LAK on r²SCAN geometries gives BP (F-43m) with Si on 6.25% of the P sites (2.7×10²¹ cm⁻³) (periodic array of neutral dopants, at the undoped r2SCAN lattice, no spin-orbit coupling) (remark: not checked against measurements) a band velocity at EF normalised to the undoped value after correction for band folding by the dopant array of 0.97, a spectral weight of the unfolded band at the Fermi surface of 81 %, a Si-projected weight of the band at EF of 7.7 % and a fraction of the band on the replaced host atom prior to doping, at the Fermi surface of 3.6 %.
LAK on r²SCAN geometries predicts that InN:Ge (P6₃mc) with [Ge] = 4.5×10²⁰ cm⁻³ (1.39% of In sites) (neutral dopants in a periodic supercell, undoped r2SCAN lattice parameters, without SOC) (remark: not checked against measurements) has a band velocity at EF normalised to the undoped value after correction for band folding by the dopant array of 1, a spectral weight of the unfolded band at the Fermi surface of 98 %, a Ge-projected weight of the band at EF of 0.5 % and a fraction of the band on the replaced host atom prior to doping, at the Fermi surface of 0.6 %.
LAK on r²SCAN geometries gives Si:O (Fd-3m, [O] = 3.9×10²⁰ cm⁻³, 0.781% of Si sites) (non-SOC calculation, ordered array of charge-neutral dopants, local symmetry C2v, undoped lattice constants from r2SCAN) (remark: not checked against measurements) a CB velocity ratio (doped/undoped, corrected for zone folding, at the EF expected for 1 e⁻ per dopant) of 0.97, a retained spectral weight (unfolded conduction band, at the level for 1 electron/dopant) of 92 %, an O-derived fraction of the conduction band (CB) at the nominal Fermi level for one electron per impurity of 0.5 % and a contribution of the replaced host atom to the conduction band before doping, at the Fermi level for one electron per dopant of 0.8 %.
HSE06 on r²SCAN geometries predicts that substitutionally Ce-doped Zn₂SnO₄ (P₄₁₂₂) (6.25% of Zn sites, 1.5×10²¹ cm⁻³) (periodic supercell, dopant charge state q = 0, site next to 4 O, undoped r2SCAN cell parameters, site point group 2, SOC not included) (remark: not checked against measurements) has a band velocity at EF normalised to the undoped value after correction for band folding by the dopant array of 1.02, a spectral weight of the unfolded band at the Fermi surface of 93 %, a Ce-projected weight of the band at EF of 1.2 % and a fraction of the band on the replaced host atom prior to doping, at the Fermi surface of 1.9 %.
LAK on r²SCAN+rVV10 geometries predicts that S-site-doped 2H-MoS₂ (P63/mmc) with an atomic ratio Sb/(S + Sb) of 2.08% (7.7×10²⁰ cm⁻³) (neutral dopants periodically arranged in the layered bulk, cell fixed to the undoped r2SCAN+rVV10 one, spin-orbit interaction omitted) (remark: not checked against measurements) has a band velocity at EF normalised to the undoped value after correction for band folding by the dopant array of 0.87, a spectral weight of the unfolded band at the Fermi surface of 80 %, a Sb-projected weight of the band at EF of 6.8 % and a fraction of the band on the replaced host atom prior to doping, at the Fermi surface of 0.6 %.
LAK on r²SCAN geometries gives substitutionally Ge-doped Zn₂SnO₄ (P₄₁₂₂) (6.25% of Zn sites, 1.5×10²¹ cm⁻³) (periodic supercell, dopant charge state q = 0, site next to 4 O, undoped r2SCAN cell parameters, site point group 2, SOC not included) (remark: not checked against measurements; another form is close in energy, and other methods may prefer it) a CB velocity ratio (doped/undoped, corrected for zone folding, at the EF expected for 1 e⁻ per dopant) of 0.90, a retained spectral weight (unfolded conduction band, at the level for 1 electron/dopant) of 77 %, a Ge-derived fraction of the conduction band (CB) at the nominal Fermi level for one electron per impurity of 4.0 % and a contribution of the replaced host atom to the conduction band before doping, at the Fermi level for one electron per dopant of 2.0 %.
DFT-r2SCAN predicts that CdTe (F-43m) with Cl replacing 3.12% of the Te atoms (4.5×10²⁰ cm⁻³) (ordered neutral dopants, r2SCAN+rVV10 lattice parameters of the pristine host, spin-orbit coupling neglected) (remark: not checked against measurements) has a band velocity at EF normalised to the undoped value after correction for band folding by the dopant array of 0.93, a spectral weight of the unfolded band at the Fermi surface of 77 %, a Cl-projected weight of the band at EF of 3.2 % and a fraction of the band on the replaced host atom prior to doping, at the Fermi surface of 1.7 %.
TASK on r²SCAN geometries gives Si3Ge (P-4m2) with N on 0.521% of the Si sites (1.9×10²⁰ cm⁻³) (ordered alloy, periodic array of neutral dopants, site beside 4 Si, at the undoped r2SCAN lattice, site symmetry m, no spin-orbit coupling) (remark: not checked against measurements) a CB velocity ratio (doped/undoped, corrected for zone folding, at the EF expected for 1 e⁻ per dopant) of 0.92, a retained spectral weight (unfolded conduction band, at the level for 1 electron/dopant) of 76 %, a N-derived fraction of the conduction band (CB) at the nominal Fermi level for one electron per impurity of 1.6 % and a contribution of the replaced host atom to the conduction band before doping, at the Fermi level for one electron per dopant of 0.2 %.
HSE06 on r²SCAN geometries predicts that ZnTe (F-43m) with 6.25% of the Zn atoms replaced by Li (1.1×10²¹ cm⁻³) (ordered neutral dopants, r2SCAN+rVV10 lattice parameters of the pristine host, spin-orbit coupling neglected) (remark: not checked against measurements) has a band velocity at EF normalised to the undoped value after correction for band folding by the dopant array of 0.96, a spectral weight of the unfolded band at the Fermi surface of 94 %, a Li-projected weight of the band at EF of 0.8 % and a fraction of the band on the replaced host atom prior to doping, at the Fermi surface of 0.9 %.
TASK on r²SCAN geometries gives the Ia-3 phase of In₂O₃ in which boron substitutes for 6.25% of the indium atoms (1.9×10²¹ dopants per cm³) (periodic supercell, dopant charge state q = 0, site next to 6 O, undoped r2SCAN cell parameters, site point group 1, SOC not included) (remark: not checked against measurements; another form is close in energy, and other methods may prefer it) a CB velocity ratio (doped/undoped, corrected for zone folding, at the EF expected for 1 e⁻ per dopant) of 0.97, a retained spectral weight (unfolded conduction band, at the level for 1 electron/dopant) of 87 %, a B-derived fraction of the conduction band (CB) at the nominal Fermi level for one electron per impurity of 0.5 % and a contribution of the replaced host atom to the conduction band before doping, at the Fermi level for one electron per dopant of 3.3 %.
DFT-r2SCAN gives AlAs (F-43m) with O replacing 3.12% of the As atoms (6.8×10²⁰ cm⁻³) (non-SOC calculation, ordered array of charge-neutral dopants, undoped r2SCAN cell parameters, dopant point group 3m) (remark: not checked against measurements) a CB velocity ratio (doped/undoped, corrected for zone folding, at the EF expected for 1 e⁻ per dopant) of 0.86, a retained spectral weight (unfolded conduction band, at the level for 1 electron/dopant) of 70 %, an O-derived fraction of the conduction band (CB) at the nominal Fermi level for one electron per impurity of 1.7 % and a contribution of the replaced host atom to the conduction band before doping, at the Fermi level for one electron per dopant of 1.3 %.
r²SCAN on r²SCAN+rVV10 geometries predicts that S-site-doped 2H-WS₂ (P63/mmc) with an atomic ratio I/(S + I) of 2.08% (7.7×10²⁰ cm⁻³) (neutral dopants periodically arranged in the layered bulk, cell fixed to the undoped r2SCAN+rVV10 one, spin-orbit interaction omitted) (remark: not checked against measurements; its carriers are neither clearly free nor bound) has a CB velocity ratio (doped/undoped, corrected for zone folding, at the EF expected for 1 e⁻ per dopant) of 0.99, a retained spectral weight (unfolded conduction band, at the level for 1 electron/dopant) of 87 %, an I-derived fraction of the conduction band (CB) at the nominal Fermi level for one electron per impurity of 1.7 % and a contribution of the replaced host atom to the conduction band before doping, at the Fermi level for one electron per dopant of 0.5 %.
DFT-r2SCAN predicts that GaP (F-43m) with S replacing 3.12% of the P atoms (7.7×10²⁰ cm⁻³) (neutral dopants in a periodic supercell, undoped r2SCAN lattice parameters, without SOC) (remark: not checked against measurements) has a band velocity at EF normalised to the undoped value after correction for band folding by the dopant array of 0.99, a spectral weight of the unfolded band at the Fermi surface of 81 %, a S-projected weight of the band at EF of 3.7 % and a fraction of the band on the replaced host atom prior to doping, at the Fermi surface of 1.2 %.
TASK on r²SCAN geometries gives α-Ga2O3 (R-3c) with Nb on 1.56% of the Ga sites (6.5×10²⁰ cm⁻³) (periodic array of neutral dopants, at the undoped r2SCAN lattice, no spin-orbit coupling) (remark: not checked against measurements) a CB velocity ratio (doped/undoped, corrected for zone folding, at the EF expected for 1 e⁻ per dopant) of 0.90, a retained spectral weight (unfolded conduction band, at the level for 1 electron/dopant) of 75 %, a Nb-derived fraction of the conduction band (CB) at the nominal Fermi level for one electron per impurity of 11 % and a contribution of the replaced host atom to the conduction band before doping, at the Fermi level for one electron per dopant of 0.9 %.
LAK on r²SCAN geometries gives the 4H polytype of SiC (P6₃mc) with lead substituted for 2.78% of its carbon atoms (1.3×10²¹ dopants per cm³) (neutral dopant in a periodic supercell, hexagonal site with 4 Si neighbors, undoped r2SCAN lattice parameters, 3m site symmetry, without SOC) (remark: not checked against measurements; another form is close in energy, and other methods may prefer it) a CB velocity ratio (doped/undoped, corrected for zone folding, at the EF expected for 1 e⁻ per dopant) of 0.97, a retained spectral weight (unfolded conduction band, at the level for 1 electron/dopant) of 66 %, a Pb-derived fraction of the conduction band (CB) at the nominal Fermi level for one electron per impurity of 5.3 % and a contribution of the replaced host atom to the conduction band before doping, at the Fermi level for one electron per dopant of 0.7 %.
LAK on r²SCAN geometries gives Sn-substituted anatase TiO₂ (I41/amd) ([Sn] = 9.1×10²⁰ cm⁻³, 3.12% of Ti sites) (neutral dopants in a periodic supercell, undoped r2SCAN lattice parameters, without SOC) (remark: not checked against measurements) a CB velocity ratio (doped/undoped, corrected for zone folding, at the EF expected for 1 e⁻ per dopant) of 0.98, a retained spectral weight (unfolded conduction band, at the level for 1 electron/dopant) of 90 %, a Sn-derived fraction of the conduction band (CB) at the nominal Fermi level for one electron per impurity of 0.0 % and a contribution of the replaced host atom to the conduction band before doping, at the Fermi level for one electron per dopant of 3.0 %.
DFT-r2SCAN gives Tl-doped InGaZnO₄ (R3m, 6.25% of Zn sites, 7.7×10²⁰ cm⁻³) (gallium and zinc occupying different crystal layers, neutral dopant superlattice, r2SCAN cell parameters of the undoped host, SOC excluded) (remark: not checked against measurements; the mass is rough, as the band is strongly mixed) a band velocity at EF normalised to the undoped value after correction for band folding by the dopant array of 0.90.
HSE06 on r²SCAN geometries gives Si-substituted cubic SrTiO₃ (Pm-3m) ([Si] = 1.0×10²¹ cm⁻³, 6.25% of Ti sites) (neutral dopants in a periodic supercell, undoped r2SCAN lattice parameters, without SOC) (remark: not checked against measurements) a CB velocity ratio (doped/undoped, corrected for zone folding, at the EF expected for 1 e⁻ per dopant) of 0.97, a retained spectral weight (unfolded conduction band, at the level for 1 electron/dopant) of 84 %, a Si-derived fraction of the conduction band (CB) at the nominal Fermi level for one electron per impurity of 0.1 % and a contribution of the replaced host atom to the conduction band before doping, at the Fermi level for one electron per dopant of 6.1 %.
LAK on r²SCAN+rVV10 geometries gives S-site-doped 2H-WS₂ (P63/mmc) with an atomic ratio Se/(S + Se) of 2.08% (7.7×10²⁰ cm⁻³) (neutral dopants periodically arranged in the layered bulk, cell fixed to the undoped r2SCAN+rVV10 one, spin-orbit interaction omitted) (remark: not checked against measurements) a CB velocity ratio (doped/undoped, corrected for zone folding, at the EF expected for 1 e⁻ per dopant) of 1.01, a retained spectral weight (unfolded conduction band, at the level for 1 electron/dopant) of 99 %, a Se-derived fraction of the conduction band (CB) at the nominal Fermi level for one electron per impurity of 0.7 % and a contribution of the replaced host atom to the conduction band before doping, at the Fermi level for one electron per dopant of 0.5 %.
TASK on r²SCAN geometries gives CdTe (F-43m) with Cl replacing 1.56% of the Te atoms (2.3×10²⁰ cm⁻³) (ordered neutral dopants, r2SCAN+rVV10 lattice parameters of the pristine host, spin-orbit coupling neglected) (remark: not checked against measurements) a band velocity at EF normalised to the undoped value after correction for band folding by the dopant array of 0.96, a spectral weight of the unfolded band at the Fermi surface of 84 %, a Cl-projected weight of the band at EF of 1.5 % and a fraction of the band on the replaced host atom prior to doping, at the Fermi surface of 0.8 %.
TASK on r²SCAN geometries gives Ge-substituted cubic BN (F-43m) ([Ge] = 2.7×10²¹ cm⁻³, 3.12% of N sites) (non-SOC calculation, ordered array of charge-neutral dopants, undoped r2SCAN cell parameters, dopant point group 3m) (remark: not checked against measurements; another form is close in energy, and other methods may prefer it) a valence-band velocity renormalisation factor relative to the pristine band, unfolded, at one hole per dopant of 0.85, a spectral weight remaining in the unfolded VB where the Fermi level would lie for one hole per dopant of 68 %, a share of the band on Ge in the valence band at the level that one hole per dopant would reach of 1.6 % and a valence-band character on the replaced host atom in the undoped crystal at the one-hole-per-dopant Fermi level of 2.7 %.